Ag2Cu2Al (Imm2), -1% uniaxial strain along [100] by r²SCAN => theoretical VBM–CBM gap 0.0 eV
Mg1 Sr4 Te5 (I4/mmm) by AM05 => theoretical VBM–CBM gap 1.6 eV